Q: What does HSE give for orthorhombic cadmium cobalt fluoride (CdCoF4) in Cmmm?
A: The highest spin moment of any atom is 2.783 μ_B.